DFT results

According to DFT (r2SCAN), rhombohedral NdCo12B6 (R-3m) has a density of 8.10 g/cm3, an energy above the convex hull of competing phases of -2 meV/atom and a total DOS at the Fermi energy of 0.55 per eV per atom.
According to DFT (PBEsol), MgNi3Si2 (P63/mmc) has a density of 5.84 g/cm3, an energy above the convex hull of competing phases of 23 meV/atom and a total DOS at the Fermi energy of 0.41 per eV per atom.